DFT results

Calculations on Fe2TiSi (Fm-3m) (temperature: 300, doping: 20) with r2SCAN yield a complexity factor (p-type, 10²⁰ carriers/cm³, 300 K) of 2.5, a maximum p-type power factor at 300 K (τ = 10 fs) of 8.7 μW/(cm K²), a maximum p-type power factor along the best axis at 300 K (τ = 10 fs) of 8.7 μW/(cm K²) and a ratio of the maximum p-type power factor along the best axis to the worst-axis power factor at the same carrier concentration and 300 K of 1.0.